Calculated properties

rev-vdW-DF2 run on H-for-Te substitution in a freestanding 2H-phase MoTe2 monolayer (remark: its spin or shape changed in this method; such values missed their lab check) finished: trap level E_t − E_v (+/0) = 0.27 eV, trap depth E_c − E_t (+/0) = 0.84 eV, (+1/0) transition level referenced to vacuum = -4.81 eV, trap level E_t − E_v (0/-) = 1.00 eV, trap depth E_c − E_t (0/-) = 0.11 eV, (0/-1) transition level referenced to vacuum = -4.08 eV
hybrid DFT (HSE06) run on alpha-Si3N4 (space group P31c), interstitial Pt (remark: a lower state may be missing; spin-orbit coupling matters here, and is left out; less sure for a partly filled d or f shell; the host's gap may be too narrow; this method missed its lab check) finished: trap level E_t − E_v (2+/+) = 1.12 eV, trap depth E_c − E_t (2+/+) = 5.01 eV, trap level E_t − E_v (+/0) = 2.18 eV, trap depth E_c − E_t (+/0) = 3.95 eV, trap level E_t − E_v (0/2-) = 4.46 eV, trap depth E_c − E_t (0/2-) = 1.67 eV
HSE06 on r2SCAN geometries run on interstitially incorporated Pb in amorphous Al2O3, average of the lowest-energy sites of the cells (remark: not checked against measurements; a learned potential made the glass) finished: trap level E_t − E_v (4+/2+) = 0.40 eV
HSE06 + a hydrogenic model with r2SCAN's band mass run on diamond-cubic Ge (space group Fd-3m), aluminum interstitial defect (Al_i) (remark: an unsure finite-size correction; a lower state may be missing; spin-orbit coupling matters here, and is left out; too shallow, from the light mass at Γ; this method missed its lab check) finished: trap level E_t − E_v (+/0) = 0.76 eV, trap depth E_c − E_t (+/0) = 0.00 eV
DD-r2SCAN run on GaInO4Zn (space group P2/m), gallium–vacancy defect pair (Ga_Zn–v_O), cation-ordered model, O sublattice site surrounded by 3 In + 1 Zn at 2.12 Å on average, spin moment 1 μB at charge +2 and 0 μB at charge +1, higher-energy local minimum at charge +1 (remark: one charge is never the lowest (negative U); the pair isn't bound at some charges) finished: trap level E_t − E_v (2+/+) = 2.76 eV, trap depth E_c − E_t (2+/+) = 1.33 eV
rev-vdW-DF2 run on substitutional defect (O2)_Se in an unsupported 2H-WSe2 monolayer (remark: such values missed their lab check) finished: trap level E_t − E_v (0/-) = 1.85 eV, trap depth E_c − E_t (0/-) = -0.25 eV, (0/-1) transition level referenced to vacuum = -3.47 eV
DFT (r2SCAN) run on monoclinic HfO2 (space group P21/c), Hg on Hf's site, net spin 0 μB at charge +2 and 1 μB at charge +1 (remark: this method missed its lab check) finished: trap level E_t − E_v (2+/+) = 0.35 eV, trap depth E_c − E_t (2+/+) = 4.23 eV
DD-RSH-CAM run on 4H-CSi, iridium on the silicon site (Ir_Si), Wyckoff 2b site, 4-fold coordinated by C, mean neighbour distance 1.89 Å (remark: spin-orbit coupling matters here, and is left out; less sure for a partly filled d or f shell) finished: trap level E_t − E_v (+/0) = 1.91 eV, trap depth E_c − E_t (+/0) = 1.43 eV, trap level E_t − E_v (0/-) = 2.45 eV, trap depth E_c − E_t (0/-) = 0.88 eV, trap level E_t − E_v (-/2-) = 2.90 eV, trap depth E_c − E_t (-/2-) = 0.44 eV